Simulation summary

strontium-doped tetragonal ZrO2 (space group P42/nmc) with Sr on 6.25% of its cation sites and compensating vacancies on 3.12% of its O sites, lattice-matched to the polar phase's (001) plane under 0% biaxial strain, own minimum-energy orientation, cation disorder from a single Zr30Sr2O62 SQS by HSE06 on r2SCAN+rVV10 geometries (remark: not checked against measurements; the tetragonal cell is distorted, and is tetragonal only on average) -> calculated band gap E_g (counting any defect levels) 5.54 eV
single Cl-for-Si substitution 0.3 Å under the mixed Ni–Si termination of NiSi(111), b < a < c setting, Cl relaxes off-site by RPBE on rescaled rev-vdW-DF2 geometries (remark: the same calculation in rev-vdW-DF2 missed its lab check on pure metals) -> E_f(Cl_Si) vs. HCl(g) − 0.5 H2(g) and solid Si 0.32 eV, segregation energy ΔE_seg referenced to a like site 4.9 Å beneath the surface (negative values favour this site) -3.18 eV
amorphous-phase In2O3, O atom (bonded to 4 In; 4.00 Å from the defect) at an O vacancy holding one H (charge +1; as H on metal; the missing O was bonded to 3 In; nearest metals In at 1.6 Å, In at 2.2 Å, In at 2.4 Å, In at 3.1 Å and In at 3.8 Å) by DFT (r2SCAN) (remark: not checked against measurements; a learned potential made the glass; includes a lasting rearrangement of the glass; without the cell's charged background, about 0.2 eV higher per unit of positive charge; with the core hole its sign may differ) -> O 1s binding energy shift without final-state effects, relative to the O average in the defect-free film 0.11 eV, initial-state contribution to the O 1s binding energy shift, referenced to the same atom with no defect present 0.19 eV
monoclinic (P21/c) HfO2 with Si on 6.25% of the cation sites, clamped to the polar phase's (111) plane at 0% biaxial strain, in its own lowest orientation, one quasi-random Hf30Si2O64 cell by r2SCAN+rVV10 (remark: not checked against measurements; the monoclinic phase is strongly distorted) -> energy relative to the polar orthorhombic Pca2_1 film 7.6 meV per formula unit
hydroxylated monoclinic HfO2(-111), with 2.3 terminal OH and 2.3 bridging OH per nm², band of the symmetric C-H stretch of CH3 bonded to N (2 modes per cell) at the reacting site after the step O-H* + SiMe2(NMe2)2 → O-SiMe2(NMe2)* + HNMe2, 1.3 nm² cell by r2SCAN+rVV10 (remark: not checked against measurements; the product may have lower forms) -> IR intensity per cell from the dynamic dipole normal to the surface 41 km/mol
gaseous NI2⁻, triplet, in loosely held pieces, anion of: nitrogen diiodide by ωB97X-D3(BJ) -> minimum interatomic separation between N and I 1.979 Å, angle I-N-I 0 deg
intermediate in the aqueous cleavage of the Sn-O bond of Sn(OH)3-OIn(OH)2(H2O) (a cluster model of an oxide of In, Ga, Zn or Sn, such as IGZO or ITO) by oxalic acid, 3 further explicit waters, etchant at 1 mol/L, a path on which the metal first binds the new group; at this point: with the bond whole and a new group other than water on the metal by B3LYP-D4/C-PCM -> distance between the central Sn and the leaving O 2.123 Å
SiCl3CH3* → SiCl2CH3* + Cl* on Si-terminated TiSi(210) (b < c < a) by RPBE//rev-vdW-DF2 -> E_a,app (from the gas-phase reactant) 0.73 eV
Σ37 (610)[001] symmetric tilt grain boundary in fcc Cu by r2SCAN + Landauer transport (remark: this method missed its lab check) -> resistance–area product (RA) 0.0933 fΩ m², mean electron reflection probability 9.50 %, G/A (Landauer) 1.018 ×10¹⁵ S/m²
[Ge(HO2)2(OH)3]⁻ in aqueous solution, trigonal bipyramidal, singlet, ligand bound by 2 O, protonated at O ×2; ligand, in any protonation state: peroxide by ωB97M-V/SMD//B3LYP-D4 with no outer waters -> Ge charge in Knizia's intrinsic atomic orbital scheme 1.71 e, mean intrinsic atomic orbital (IAO) charge per HO2 ligand -0.61 e, mean partial charge per coordinated hydroxide in the intrinsic atomic orbital basis -0.49 e, highest IAO charge on any H atom 0.422 e
TiAl (P4/mmm), C trapped at a vacancy of Al, C next to 4 Ti and 1 Al by PBEsol on rescaled r2SCAN geometries (remark: not checked against measurements; run without spin, though r2SCAN would give the crystal moments) -> interstitial C–vacancy binding energy without zero-point correction (positive = attractive) 0.11 eV, zero-point-corrected vacancy binding energy E_bind of interstitial C (ZPE from r2SCAN, positive when binding is favorable) 0.11 eV
amorphous Ga-Zn oxide (Ga:Zn = 1:1), Ga atom (bonded to 4 O at 1.84 to 1.89 Å) (the higher in coupling of 2 such), defect-free, quenched sample 2 by DFT (r2SCAN) (remark: such values missed their lab check; a learned potential made the glass) -> ⁷¹Ga C_Q 12.5 MHz, asymmetry parameter η of the electric field gradient tensor 0.20